DFT results

| crystal | case | functional | remark | result |
|---|---|---|---|---|
| unpassivated clean AlN(10-10) surface | reaction NH3(g) → NH2* + H* (dissociative adsorption; NH2 goes to the Al atom and H to the N atom) at two top atoms that face each other across a trough (bare Al and bare N), 1.23 nm² simulation cell | r2SCAN+rVV10 | - | zero-point correction to the activation barrier (from the adsorbed state) -0.14 eV; zero-point correction to the transition-state energy (relative to the separated reactants) -0.03 eV; zero-point correction to the adsorption energy before reaction 0.11 eV; zero-point correction to the reaction energy (from the separated reactants to the product) 0.04 eV |
| otherwise clean GaN(10-10) surface | reaction In(CH3)2* + H* → InCH3* + CH4(g) (elimination from an adsorbed fragment; the group's CH3 leaves with the other site's H) at two bonded surface atoms (Ga-H and N-In(CH3)2), 1.32 nm² simulation cell | r2SCAN+rVV10 | the surface rearranged as it relaxed | zero-point correction to the activation barrier -0.07 eV; zero-point correction to the reaction energy (to the separated products) 0.04 eV |
| (000-1)-oriented 4H-SiC in which every outermost carbon atom carries one hydrogen atom | etch step H2O2(g) → H2O (near the surface, with no covalent bond to it) + O (on the site's neighbour Si and a further C), with the surface's Si-C parted (the first reaction of H2O2 near the C-Si back bond of (*Si)3CH), lateral cell size: 0.98 nm² | r2SCAN+rVV10 | a structure isn't fully relaxed; on the hexagonally stacked one of this polytype's two terraces | zero-point correction to the activation barrier (from the adsorbed state) -0.08 eV; zero-point correction to the transition-state energy (relative to the separated reactants) -0.05 eV |
| clean Ta(110) | reaction AlMe2* → AlMe* + Me* (further dissociation; following AlMe3 → AlMe2* + Me*; the grafted Al is bonded to four Ta of the surface), 1.23 nm² simulation cell | r2SCAN+rVV10 | - | zero-point correction to the activation barrier (from the start of the path) 0.02 eV |
| Si(111) with each surface Si atom capped by one hydrogen atom | reaction Si-H* + Zr(NMe2)4 → Si-Zr(NMe2)3* + HNMe2 (ligand exchange on a hydrogen-ended surface), computational cell spanning 1.15 nm^2 | r2SCAN+rVV10 | - | zero-point correction to the activation barrier (from the adsorbed state) -0.04 eV; zero-point correction to the transition-state energy (relative to the separated reactants) -0.04 eV; zero-point correction to the adsorption energy before reaction 0.00 eV; zero-point correction to the reaction energy (from the separated reactants to the separated products) 0.10 eV |
| bare MgO(100) | ligand transfer O* + POCl3 → O-POCl2* + Cl*, which hands Cl to a top Mg atom (originally bonded to 5 O), 1.41 nm² cell | r2SCAN+rVV10 | - | zero-point correction to the activation barrier (from the start of the path) -0.02 eV; zero-point correction to the transition-state energy (relative to the separated reactants) 0.00 eV; zero-point correction to the reaction energy (from the separated reactants to the product) 0.04 eV |
| β-ZrF<sub>4</sub>(100) with one ZrF<sub>4</sub> adunit | ligand transfer F* + SiCl4 → Cl* + SiFCl3, which hands Cl to the added Zr atom (originally bonded to 6 F; already with 2 Cl in place of as many F), in-plane supercell area: 1.54 nm2 | r2SCAN+rVV10 | - | zero-point correction to the activation barrier (from the adsorbed state) 0.00 eV; zero-point correction to the transition-state energy (relative to the separated reactants) 0.02 eV; zero-point correction to the adsorption energy before reaction 0.02 eV |
| α-cristobalite SiO2(101) with 4.9 single silanols per nm² | reaction Ga-O-H* + LaCp3 → Ga-O-La(C5H5)2* + CpH (next cycle's ligand exchange; following O-H* + GaMe3 → O-GaMe2* + CH4 and then O-GaMe2* + H2O → O-GaMe(OH)* + CH4 and then O-GaMe(OH)* + H2O → O-Ga(OH)2* + CH4; the grafted Ga is bonded to one O and one OH of the surface), 1.63 nm² cell | r2SCAN+rVV10 | the reference surface relaxed to a lower form; the starting fragment isn't quite the equation's | zero-point correction to the activation barrier (from the adsorbed state) -0.15 eV; zero-point correction to the transition-state energy (relative to the separated reactants) -0.14 eV; zero-point correction to the adsorption energy before reaction 0.01 eV; zero-point correction to the reaction energy (from the separated reactants to the separated products) -0.06 eV |
| Si0.5Ge0.5(100), with OH on each dimer's Si and H on its Ge, on alternate sides of the row | etch step (*GeH)(*Si)2Si(OH) + HF(g) + HF(g) → (*Si)2SiF(OH) + *GeH2 + HF(g) (HF breaking the Si-Ge dimer bond, with a second HF as the proton's relay), at the Si that starts bonded to O at 1.66, Si at 2.35, Si at 2.36 and Ge at 2.47 Å, whose 2.47 Å bond breaks, 1.22 nm² cell | r2SCAN+rVV10 | one random arrangement of the alloy | zero-point correction to the activation barrier (from the adsorbed state) -0.15 eV; zero-point correction to the transition-state energy (relative to the separated reactants) 0.02 eV; zero-point correction to the co-adsorption energy of both molecules before reaction 0.16 eV; zero-point correction to the reaction energy (from the separated reactants to the separated products) 0.03 eV |
| bare (001) surface of monoclinic ZrO<sub>2</sub> | etch step *OH + *OH → *O + H2O(g) (H2O forming from OH and a neighbouring OH; once the site has reacted with 2 HCl), lateral cell size: 1.07 nm² | r2SCAN+rVV10 | the initial surface may have a lower form; the surface is metastable, as it has a lower form | zero-point correction to the activation barrier -0.09 eV; zero-point correction to the reaction energy (to the separated products) -0.09 eV |
| (10-10) face of beta-Si<sub>3</sub>N<sub>4</sub> carrying 4.5 NH<sub>2</sub> and 4.5 NH groups per square nanometer | etch step (*N)3Si(NH2) + HF(g) + NH3(g) → (*N)3SiF + NH3(g) + NH3(g) (HF replacing NH2, with NH3 as the proton's relay), lateral cell size: 1.32 nm² | r2SCAN+rVV10 | - | zero-point correction to the activation barrier (from the adsorbed state) -0.03 eV |
| bare anatase TiO2(001) | etch step (*Cl)2(*O)TiCl2 → the surface without it + TiCl4(g) (TiCl4 leaving; once the site has reacted with 4 HCl), 1.28 nm² cell | r2SCAN+rVV10 | it's only for a move to another site; the saddle may be that of another motion; the surface is metastable, as it has a lower form | zero-point correction to the activation barrier 0.00 eV |